First-principles data

α-cristobalite SiO2(101) with 4.9 single silanols per nm², reaction O-Hf(NEtMe)3* + MeNH2 → O-Hf(NHMe)(NEtMe)2* + HNEtMe (co-reactant's ligand exchange; following O-H* + Hf(NEtMe)4 → O-Hf(NEtMe)3* + HNEtMe; the grafted Hf is bonded to one O and one OH of the surface), 1.63 nm² cell
functional: transition-state theory on rev-vdW-DF2//r2SCAN+rVV10
remark: r2SCAN+rVV10 missed its lab check on barriers; a barrierless path may exist; a lower path may exist
log₁₀ of the first-order rate constant for reaction from the adsorbed state, in s⁻¹, at 100 °C: 0.4
log₁₀ of the first-order rate constant for reaction from the adsorbed state, in s⁻¹, at 200 °C: 3.1
log₁₀ of the first-order rate constant for reaction from the adsorbed state, in s⁻¹, at 300 °C: 4.9
log₁₀ of the first-order rate constant for reaction from the adsorbed state, in s⁻¹, at 400 °C: 6.1

H-covered Si(001)-2×1, reaction H* + H* → H2(g) (recombinative desorption; both atoms leave one Si atom) with both atoms from the first of two neighbouring top atoms that aren't dimerised (SiH-H and SiH-H), 2.36 nm² surface cell
functional: transition-state theory on rev-vdW-DF2//r2SCAN+rVV10
remark: r2SCAN+rVV10 missed its lab check on barriers
log10 of the rate constant in s⁻¹ at 400 °C: 0.2
log10 of the rate constant in s⁻¹ at 600 °C: 3.3
log10 of the rate constant in s⁻¹ at 800 °C: 5.3
log10 of the rate constant in s⁻¹ at 1000 °C: 6.6

otherwise H-covered Si(001)-2×1, with its top two layers of Ge, reaction Cl* + H* → HCl(g) (recombinative desorption) at the two atoms of one dimer (Ge-Cl and Ge-H), 2.36 nm² cell
functional: transition-state theory on rev-vdW-DF2//r2SCAN+rVV10
remark: r2SCAN+rVV10 missed its lab check on barriers; the products lie above the transition state
log10 of the rate constant in s⁻¹ at 400 °C: 2.1
log10 of the rate constant in s⁻¹ at 600 °C: 4.6
log10 of the rate constant in s⁻¹ at 800 °C: 6.2
log10 of the rate constant in s⁻¹ at 1000 °C: 7.4